Hf in place of one Ni atom 0.3 Å below the Ni/Si-terminated NiSi(111) surface, axes b < a < c, Hf relaxes off the site by rev-vdW-DF2 (remark: this method missed its lab check on pure metals) -> substitution energy ΔE_sub (Hf source: solid Hf, Ni sink: bulk ferromagnetic Ni) 0.41 eV
single P-for-Al substitution 4.3 Å under the mixed Al–Rh termination of RhAl(110) by RPBE on rescaled rev-vdW-DF2 geometries (remark: the same calculation in rev-vdW-DF2 missed its lab check on pure metals) -> substitution energy of P for Al (P referenced to gas-phase PH₃ minus 3/2 H₂, Al to solid Al) 2.24 eV
C in place of one Rh atom in the top plane of the Rh(110) surface, C relaxes off the site by BEEF-vdW on rescaled rev-vdW-DF2 geometries (remark: the same calculation in rev-vdW-DF2 missed its lab check on pure metals) -> ΔE for host + CH₄(g) → host with C in place of one Rh + 2 H₂(g) + Rh(s) 1.89 eV, solute segregation energy (zero at the corresponding site 5.2 Å deep, negative where this site is more stable) -1.42 eV
Pt in place of one W atom 1.5 Å below the W(100) surface by RPBE on rescaled rev-vdW-DF2 geometries (remark: the same calculation in rev-vdW-DF2 missed its lab check on pure metals) -> substitutional energy of Pt at the W site (μ_Pt and μ_W from the pure solids) 0.42 eV, solute segregation energy (zero at the corresponding site 4.6 Å deep, negative where this site is more stable) -0.36 eV
O in place of one Ti atom 1.3 Å below the Al-terminated Al3Ti(110) surface, O relaxes off the site by BEEF-vdW on rescaled rev-vdW-DF2 geometries (remark: the same calculation in rev-vdW-DF2 missed its lab check on pure metals; metastable, as the impurity lies lower away from the site) -> O-for-Ti substitutional energy with μ(O) = E(H₂O, gas) − E(H₂, gas) and μ(Ti) = E(solid Ti) per atom 0.83 eV, solute segregation energy (zero at the corresponding site 4.0 Å deep, negative where this site is more stable) -0.69 eV
Ti_Ru substitutional defect in amorphous Ru₈₀P₂₀, mean across local environments, one per site by r²SCAN (remark: not checked against measurements; a learned potential made the glass) -> substitutional defect formation energy (bulk Ti and bulk Ru reservoirs) -1.91 eV
Hf substituting for one Ta atom at a depth of 1.3 Å in Al-terminated Al₃Ta(110) by rev-vdW-DF2 (remark: this method missed its lab check on pure metals) -> substitutional energy of Hf at the Ta site (μ_Hf and μ_Ta from the pure solids) -0.34 eV, solute segregation energy (zero at the corresponding site 4.0 Å deep, negative where this site is more stable) -0.15 eV
W in place of one Si atom in the top plane of the Si-terminated MnP-type RhSi(011) surface, axes b < a < c by RPBE on rescaled rev-vdW-DF2 geometries (remark: the same calculation in rev-vdW-DF2 missed its lab check on pure metals; magnetic, but relaxed without spin) -> substitutional energy of W at the Si site (μ_W and μ_Si from the pure solids) 3.65 eV
Cl substituting for one Pt atom at a depth of 2.3 Å in Pt(111) by r2SCAN+rVV10 on rescaled rev-vdW-DF2 geometries (remark: the same calculation in rev-vdW-DF2 missed its lab check on pure metals) -> incorporation energy of Cl in place of Pt (Cl supplied by gaseous HCl minus ½ H₂, displaced atom going to crystalline Pt) 3.24 eV, solute segregation energy (zero at the corresponding site 4.6 Å deep, negative where this site is more stable) -0.24 eV
substitutional B atom in the top layer of Ir(100), B moves off-site on relaxation by rev-vdW-DF2 (remark: this method missed its lab check on pure metals; the real surface reconstructs, unlike this one) -> substitution energy of B for Ir (B referenced to gas-phase BH₃ minus 3/2 H₂, Ir to solid Ir) -1.26 eV, solute segregation energy (zero at the corresponding site 3.8 Å deep, negative where this site is more stable) -1.94 eV
single Ge-for-Si substitution 0.5 Å deep in the Si/Ti-terminated C54-TiSi₂(131) slab, crystal axes a, b, c in order of increasing length by RPBE on rescaled rev-vdW-DF2 geometries (remark: the same calculation in rev-vdW-DF2 missed its lab check on pure metals; run without spin, though it may be magnetic) -> substitutional energy of Ge at the Si site (μ_Ge and μ_Si from the pure solids) 0.07 eV, solute segregation energy (zero at the corresponding site 4.6 Å deep, negative where this site is more stable) -0.26 eV
Ag substituting for one Cu atom at a depth of 2.5 Å in Cu(110) by rev-vdW-DF2 (remark: this method missed its lab check on pure metals) -> substitutional energy of Ag at the Cu site (μ_Ag and μ_Cu from the pure solids) 0.45 eV, solute segregation energy (zero at the corresponding site 3.7 Å deep, negative where this site is more stable) 0.04 eV